Computed values

formula	space group	theory	E_f [eV atom⁻¹]
W4Ni5Pt3	P2	DFT (r2SCAN)	-0.15
KYSiS4	P2_1	r2SCAN+rVV10	-1.66
Cs3(CO3)Cl	R-3c	r2SCAN+rVV10	-1.98
Bi2Mg16Cd7Te23	P1	HSEsol	-0.78
MgGa2GeO6	R3	DFT (r2SCAN)	-2.19
Cs2TeS2	Cmc2_1	r2SCAN+rVV10	-1.04
B3AsO6	P2_13	r2SCAN+rVV10	-2.17
Mg2HfPd2	I4/mmm	DFT (r2SCAN)	-0.60
PtRuP8F24	Cmm2	HSE06+D3	-2.36
HoRh2P2	P-3m1	DFT (r2SCAN)	-1.24
KFe11O17	P6_3/mmc	r2SCAN+U	-1.71
Fe10GaB3	Fm-3m	DFT (r2SCAN)	-0.09
Mg2Ga2Se3S2	P-3m1	HSE06+D3	-1.14
Hf2ZrIn2N2	R-3m	DFT (r2SCAN)	-1.13
Ti4S5	P63/mmc	r2SCAN+rVV10	-1.59
HgBe2Te3	Cmc2_1	r2SCAN+rVV10	-0.35
KYTe2	R-3m	hybrid DFT (HSE06)	-1.62
Rb2K4Mg3Si3Te6Se6	Cmm2	r2SCAN+rVV10	-1.03
NaGdTiO4	Pbcm	DFT (r2SCAN)	-3.22
Ca3CdS4	Pm-3m	r2SCAN+rVV10	-2.03
CsLi3Ni10Te2O18	C2/m	r2SCAN+U	-1.41
Tl2GeO3	C2/c	HSEsol	-1.21
SrCd2As2	Pnma	r2SCAN+rVV10	-0.68
CsY30N30	C2/m	r2SCAN+rVV10	-1.93
Hf12Ta2CdGa4C8Bi4	P2/m	r2SCAN+rVV10	-0.74
CsBaI3	Pnma	DFT (r2SCAN)	-1.96
SrRu2Al2B	P4/mmm	DFT (r2SCAN)	-0.52
Ti2Mo2GaC3	P6_3/mmc	DFT (r2SCAN)	-0.64
Mg4TeSe3	P-6m2	DFT (r2SCAN)	-1.31
CaN7	Fmmm	DFT (r2SCAN)	-0.16
LiFe2Al	I4/mmm	DFT (r2SCAN)	0.02
Cs2Ba4Ag2Au21	C2/m	r2SCAN+rVV10	-0.39